DFT results

Within ωB97M-V/C-PCM//B3LYP-D4, aq. HO$_2$⁻ oxidation of SiH$_2$(SiH$_3$)-SiH$_3$ (Si-Si bond, Si cluster model) (no further explicit waters, etchant at 1 mol/L, multistep oxidation) (remark: this method missed its lab check; the change with temperature is unreliable; with so few waters the barrier may be far off) is found to have a log10 of the Eyring rate per bond in s⁻¹ (80 °C, 1 mol/L of etchant) of 7.2. Within PBE0-D3(BJ)/SMD//B3LYP-D4, the aqueous cleavage of the Si-H bond of SiH2(CH3)-H (a cluster model of hydrogen-rich SiC or SiCO) by water (3 further explicit waters, in pure water, direct path with no adduct) (remark: this method missed its lab check; the change with temperature is unreliable) is found to have a log10 of the Eyring rate per bond in s⁻¹ (80 °C, in pure water) of -7.2 and a log10 of the Eyring rate per bond in s⁻¹ (160 °C, in pure water) of -4.9. Within PBE0-D3(BJ)/SMD//B3LYP-D4, H$_3$O⁺-assisted Si–O scission of Si(OH)$_3$-OSi(NH$_2$)$_3$ (SiON cluster model) by HF in water (3 further explicit waters, etchant at 1 mol/L, its parts already together, associative path) (remark: this method missed its lab check; the change with temperature is unreliable) is found to have a log10 of the Eyring rate per bond in s⁻¹ (80 °C, 1 mol/L of preassociated etchant) of 6.6. Within PBE0-D3(BJ)/SMD//B3LYP-D4, the aqueous cleavage of the Si-N bond of SiF3-N(SiH3)2 (a cluster model of silicon nitride) by HF2⁻ (4 further explicit waters, etchant at 1 mol/L, associative path) (remark: this method missed its lab check; the change with temperature is unreliable; ωB97M-V's Si-N barriers are far below those from measured etch rates) is found to have a log10 of the Eyring rate per bond in s⁻¹ (80 °C, 1 mol/L of etchant) of 6.8. Within LC-ωPBE-D3(BJ)/SMD//B3LYP-D4, the aqueous cleavage of the Ga-N bond of GaF2(H2O)-NHGa(OH)2(H2O) (a cluster model of GaN) by OH⁻ (3 further explicit waters, etchant at 1 mol/L, hydrolysis) (remark: this method missed its lab check; the change with temperature is unreliable; the metal has fewer neighbors than in many solids, so may react far more easily than its film; the metal may hold too few waters; ωB97M-V's barriers on metals are below measured ones; forms with a further bridge, which can be much lower, were left out) is found to have a log10 of the Eyring rate per bond in s⁻¹ (80 °C, 1 mol/L of etchant) of 5.0. Within ωB97M-V/C-PCM//B3LYP-D4, the aqueous cleavage of the Hf-N bond of Hf(NH2)3-NHHf(NH2)3 (a cluster model of a nitrogen-rich nitride of Hf) by HF with H3O⁺ (3 further explicit waters, etchant at 1 mol/L, its parts already together, a path on which the metal first binds the new group) (remark: this method missed its lab check; the change with temperature is unreliable; the metal has fewer neighbors than in many solids, so may react far more easily than its film; the metal may hold too few waters; ωB97M-V's barriers on metals are below measured ones; forms with a further bridge, which can be much lower, were left out) is found to have a log10 of the Eyring rate per bond in s⁻¹ (80 °C, 1 mol/L of preassociated etchant) of 6.9. Within r²SCAN-D4/SMD//B3LYP-D4, the aqueous oxidation of the Si-H bond of SiH3-H by H2O2 with HF (3 further explicit waters, etchant at 1 mol/L, its parts already together, one-step oxidation) (remark: this method missed its lab check; the change with temperature is unreliable) is found to have a log10 of the Eyring rate per bond in s⁻¹ (80 °C, 1 mol/L of preassociated etchant) of -2.9. the aqueous cleavage of the Si-Cl bond of Si(SiH3)3-Cl (a cluster model of silicon after a halogen's etch) by HF (2 further explicit waters, etchant at 1 mol/L, associative path) was studied in ωB97M-V/C-PCM//B3LYP-D4 (remark: this method missed its lab check; the change with temperature is unreliable), where its log10 of the Eyring rate per bond in s⁻¹ (80 °C, 1 mol/L of etchant) equals 0.2. Within ωB97M-V/C-PCM//B3LYP-D4, the aqueous cleavage of the Zr-O bond of Zr(OH)3-OZr(OH)3 (a cluster model of ZrO2) by HF (1 further explicit water, etchant at 1 mol/L, a path on which the metal first binds the new group) (remark: this method missed its lab check; the change with temperature is unreliable; rough, as its top isn't a saddle; the metal has fewer neighbors than in many solids, so may react far more easily than its film; the metal may hold too few waters; ωB97M-V's barriers on metals are below measured ones; forms with a further bridge, which can be much lower, were left out) is found to have a log10 of the Eyring rate per bond in s⁻¹ (80 °C, 1 mol/L of etchant) of 3.2. the rupture of the Si–N linkage of SiF₃–NHSi(OH)₃ (a molecular model of silicon nitride) on reaction with the F⁻ ion in water (associative pathway, 3 additional explicit waters, etchant concentration 1 mol/L) was studied in r²SCAN-D4/SMD//B3LYP-D4 (remark: this method missed its lab check; the change with temperature is unreliable; ωB97M-V's Si-N barriers are far below those from measured etch rates), where its log10 of the Eyring rate per bond in s⁻¹ (80 °C, 1 mol/L of etchant) equals 7.3. Within LC-ωPBE-D3(BJ)/SMD//B3LYP-D4, water-induced Y–O bond scission in aqueous YCl$_2$(H$_2$O)-OY(OH)$_2$(H$_2$O) (a molecular model of Y$_2$O$_3$) (3 further explicit waters, in pure water, hydrolysis) (remark: this method missed its lab check; the change with temperature is unreliable; the metal has fewer neighbors than in many solids, so may react far more easily than its film; the metal may hold too few waters; ωB97M-V's barriers on metals are below measured ones; forms with a further bridge, which can be much lower, were left out) is found to have a log10 of the Eyring rate per bond in s⁻¹ (80 °C, in pure water) of 4.7 and a log10 of the Eyring rate per bond in s⁻¹ (160 °C, in pure water) of 6.0. Within ωB97M-V/C-PCM//B3LYP-D4, borosilicate glass B-O scission by H$_3$PO$_4$ (aqueous, cluster model B(OH)$_2$-OSi(OH)$_3$) (1 further explicit water, etchant at 1 mol/L, associative path) (remark: this method missed its lab check; the change with temperature is unreliable) is found to have a log10 of the Eyring rate per bond in s⁻¹ (80 °C, 1 mol/L of etchant) of 3.2 and a log10 of the Eyring rate per bond in s⁻¹ (160 °C, 1 mol/L of etchant) of 3.0. Within LC-ωPBE-D3(BJ)/SMD//B3LYP-D4, F⁻-mediated splitting of SiH$_2$(OH)-Ge(SiH$_3$)$_3$ (SiGe model cluster) at its Si–Ge bond under aqueous conditions (3 further explicit waters, etchant at 1 mol/L, associative path) (remark: this method missed its lab check; the change with temperature is unreliable; ωB97M-V's barriers for Ge and SiGe are far above those from measured etch rates) is found to have a log10 of the Eyring rate per bond in s⁻¹ (80 °C, 1 mol/L of etchant) of 4.9. Within PBE0-D3(BJ)/SMD//B3LYP-D4, F⁻-mediated splitting of SiF$_3$-OSi(OH)$_3$ (SiO$_2$ model cluster) at its Si–O bond under aqueous conditions (4 further explicit waters, etchant at 1 mol/L, associative path) (remark: this method missed its lab check; the change with temperature is unreliable) is found to have a log10 of the Eyring rate per bond in s⁻¹ (80 °C, 1 mol/L of etchant) of 6.0. Within LC-ωPBE-D3(BJ)/SMD//B3LYP-D4, the HF$_2$⁻/NH$_4$⁺ etching of the Ge-H bond of the GeH(SiH$_3$)$_2$-H cluster (model for SiGe) in water (3 further explicit waters, etchant at 1 mol/L, its parts already together, direct path with no adduct) (remark: this method missed its lab check; the change with temperature is unreliable; ωB97M-V's barriers for Ge and SiGe are far above those from measured etch rates) is found to have a log10 of the Eyring rate per bond in s⁻¹ (80 °C, 1 mol/L of preassociated etchant) of -9.0. Within r²SCAN-D4/SMD//B3LYP-D4, Si–O bond scission in aqueous Si(OSiH$_3$)$_3$-OSiH$_3$, a molecular model of SiO$_2$, by H2O with the aid of NH$_3$ (3 further explicit waters, etchant at 1 mol/L, associative path) (remark: this method missed its lab check; the change with temperature is unreliable) is found to have a log10 of the Eyring rate per bond in s⁻¹ (80 °C, 1 mol/L of etchant) of 1.0. Sn–N bond breaking by HF$_2$⁻(aq) in the Sn(OH)$_3$-NHSn(OH)$_3$ cluster model of an oxidized Sn nitride surface (3 further explicit waters, etchant at 1 mol/L, a path on which the metal first binds the new group) was studied in LC-ωPBE-D3(BJ)/SMD//B3LYP-D4 (remark: this method missed its lab check; the change with temperature is unreliable; the metal has fewer neighbors than in many solids, so may react far more easily than its film; the metal may hold too few waters; ωB97M-V's barriers on metals are below measured ones; forms with a further bridge, which can be much lower, were left out), where its log10 of the Eyring rate per bond in s⁻¹ (80 °C, 1 mol/L of etchant) equals 1.7. cleavage of the Ti-N linkage between Ti(NH$_2$)$_3$ and NHTi(NH$_2$)$_3$ by H$_3$PO$_4$ in aqueous solution (cluster model of a nitrogen-rich Ti nitride) (3 further explicit waters, etchant at 1 mol/L, a path on which the metal first binds the new group) was studied in LC-ωPBE-D3(BJ)/SMD//B3LYP-D4 (remark: this method missed its lab check; the change with temperature is unreliable; the metal has fewer neighbors than in many solids, so may react far more easily than its film; the metal may hold too few waters; ωB97M-V's barriers on metals are below measured ones; forms with a further bridge, which can be much lower, were left out), where its log10 of the Eyring rate per bond in s⁻¹ (80 °C, 1 mol/L of etchant) equals 4.2 and its log10 of the Eyring rate per bond in s⁻¹ (160 °C, 1 mol/L of etchant) equals 5.8. Within PBE0-D3(BJ)/SMD//B3LYP-D4, the reaction of H$_3$PO$_4$ with Si(OH)$_2$F–OSiH$_3$ (model compound for SiO$_2$) that cleaves the Si–O linkage in aqueous solution (6 further explicit waters, etchant at 1 mol/L, associative path) (remark: this method missed its lab check; the change with temperature is unreliable) is found to have a log10 of the Eyring rate per bond in s⁻¹ (80 °C, 1 mol/L of etchant) of 2.1 and a log10 of the Eyring rate per bond in s⁻¹ (160 °C, 1 mol/L of etchant) of 2.0. Within LC-ωPBE-D3(BJ)/SMD//B3LYP-D4, the breaking of the Si-O bond in a cluster model of SiO$_2$, Si(OSiH$_3$)F$_2$-OSiH$_3$, by H$_3$PO$_4$ with H$_3$O⁺ participation in the aqueous phase (3 further explicit waters, etchant at 1 mol/L, its parts already together, associative path) (remark: this method missed its lab check; the change with temperature is unreliable) is found to have a log10 of the Eyring rate per bond in s⁻¹ (80 °C, 1 mol/L of preassociated etchant) of 0.6 and a log10 of the Eyring rate per bond in s⁻¹ (160 °C, 1 mol/L of preassociated etchant) of 0.9. Within r²SCAN-D4/SMD//B3LYP-D4, the aqueous cleavage of the In-P bond of In(OH)2(H2O)-PH2 (a cluster model of InP) by acid hydrolysis with H3O⁺ (2 further explicit waters, etchant at 1 mol/L, hydrolysis) (remark: this method missed its lab check; the change with temperature is unreliable; the metal has fewer neighbors than in many solids, so may react far more easily than its film; the metal may hold too few waters; ωB97M-V's barriers on metals are below measured ones) is found to have a log10 of the Eyring rate per bond in s⁻¹ (80 °C, 1 mol/L of etchant) of 1.6 and a log10 of the Eyring rate per bond in s⁻¹ (160 °C, 1 mol/L of etchant) of 3.6. the reaction SiF$_3$-SiH$_2$OH + F⁻ (Si-Si cleavage, aqueous, Si cluster model) (3 further explicit waters, etchant at 1 mol/L, associative path) was studied in LC-ωPBE-D3(BJ)/SMD//B3LYP-D4 (remark: this method missed its lab check; the change with temperature is unreliable), where its log10 of the Eyring rate per bond in s⁻¹ (80 °C, 1 mol/L of etchant) equals -2.2. the aqueous oxidation of the Si-Ge bond of Si(OH)3-Ge(GeH3)3 (a cluster model of SiGe) by H2O2 (3 further explicit waters, etchant at 1 mol/L, multistep oxidation) was studied in PBE0-D3(BJ)/SMD//B3LYP-D4 (remark: this method missed its lab check; the change with temperature is unreliable; ωB97M-V's barriers for Ge and SiGe are far above those from measured etch rates), where its log10 of the Eyring rate per bond in s⁻¹ (80 °C, 1 mol/L of etchant) equals -0.3. water-induced Si–O bond scission in aqueous SiF$_3$-OSi(OH)$_3$ (a molecular model of SiO$_2$) (4 further explicit waters, in pure water, associative path) was studied in LC-ωPBE-D3(BJ)/SMD//B3LYP-D4 (remark: this method missed its lab check; the change with temperature is unreliable), where its log10 of the Eyring rate per bond in s⁻¹ (80 °C, in pure water) equals 5.3 and its log10 of the Eyring rate per bond in s⁻¹ (160 °C, in pure water) equals 4.9. Si-O bond cleavage in SiF-O by aqueous H$_3$PO$_4$, at a vertex of the Si$_6$O$_9$ prism on the lateral edge between its two triangles, other vertices bearing H (SiO$_2$ cluster model) (3 further explicit waters, etchant at 1 mol/L, associative path) was studied in LC-ωPBE-D3(BJ)/SMD//B3LYP-D4 (remark: this method missed its lab check; the change with temperature is unreliable; the vibrations don't confirm a saddle), where its log10 of the Eyring rate per bond in s⁻¹ (80 °C, 1 mol/L of etchant) equals 1.4 and its log10 of the Eyring rate per bond in s⁻¹ (160 °C, 1 mol/L of etchant) equals 1.5. the aqueous cleavage of the Si-C bond of Si(OH)3-CH3 (a cluster model of a low-k organosilicate) by HF2⁻ (1 further explicit water, etchant at 1 mol/L, associative path) was studied in PBE0-D3(BJ)/SMD//B3LYP-D4 (remark: this method missed its lab check; the change with temperature is unreliable; B3LYP-D4 and ωB97M-V disagree, so the saddle may be misplaced; with so few waters the barrier may be far off), where its log10 of the Eyring rate per bond in s⁻¹ (80 °C, 1 mol/L of etchant) equals -11.2. Within r²SCAN-D4/SMD//B3LYP-D4, the cleavage of the Si–Si bond in the Si cluster model SiH(SiH$_3$)$_2$-SiH$_3$ by aqueous OH⁻ (1 further explicit water, etchant at 1 mol/L, associative path) (remark: this method missed its lab check; the change with temperature is unreliable; with so few waters the barrier may be far off) is found to have a log10 of the Eyring rate per bond in s⁻¹ (80 °C, 1 mol/L of etchant) of 6.6. F⁻-mediated splitting of SiH$_2$(GeH$_3$)-GeH$_3$ (SiGe model cluster) at its Si–Ge bond under aqueous conditions (no further explicit waters, etchant at 1 mol/L, associative path) was studied in LC-ωPBE-D3(BJ)/SMD//B3LYP-D4 (remark: this method missed its lab check; the change with temperature is unreliable; rough, as its top isn't a saddle; with so few waters the barrier may be far off; ωB97M-V's barriers for Ge and SiGe are far above those from measured etch rates), where its log10 of the Eyring rate per bond in s⁻¹ (80 °C, 1 mol/L of etchant) equals 7.2. Within r²SCAN-D4/SMD//B3LYP-D4, aq. Cl$_2$ oxidation of Ga(OH)$_2$(H$_2$O)-PH$_2$ (Ga-P bond, GaP cluster model) (3 further explicit waters, etchant at 1 mol/L, multistep oxidation) (remark: this method missed its lab check; the change with temperature is unreliable; rough, as its top isn't a saddle; the metal has fewer neighbors than in many solids, so may react far more easily than its film; the metal may hold too few waters; ωB97M-V's barriers on metals are below measured ones) is found to have a log10 of the Eyring rate per bond in s⁻¹ (80 °C, 1 mol/L of etchant) of 10.7. the oxidation of the Si–Ge bond in SiGe (modeled by the cluster Si(GeH$_3$)$_3$-GeH$_3$) by H$_2$O$_2$ combined with HF in aqueous solution (3 further explicit waters, etchant at 1 mol/L, its parts already together, one-step oxidation) was studied in r²SCAN-D4/SMD//B3LYP-D4 (remark: this method missed its lab check; the change with temperature is unreliable; ωB97M-V's barriers for Ge and SiGe are far above those from measured etch rates), where its log10 of the Eyring rate per bond in s⁻¹ (80 °C, 1 mol/L of preassociated etchant) equals -3.4. Within ωB97M-V/C-PCM//B3LYP-D4, Si-N bond cleavage in SiF$_3$-N(SiH$_3$)$_2$ (silicon nitride cluster model) by CH3COOH in water (3 further explicit waters, etchant at 1 mol/L, associative path) (remark: this method missed its lab check; the change with temperature is unreliable; another of the molecules may react from a side branch more easily; ωB97M-V's Si-N barriers are far below those from measured etch rates) is found to have a log10 of the Eyring rate per bond in s⁻¹ (80 °C, 1 mol/L of etchant) of 2.8. Within LC-ωPBE-D3(BJ)/SMD//B3LYP-D4, the oxidation of the Si-Si bond in the silicon cluster model SiH(SiH$_3$)$_2$-SiH$_3$ by H$_2$O$_2$ in aqueous solution (1 further explicit water, etchant at 1 mol/L, multistep oxidation) (remark: this method missed its lab check; the change with temperature is unreliable) is found to have a log10 of the Eyring rate per bond in s⁻¹ (80 °C, 1 mol/L of etchant) of -10.7.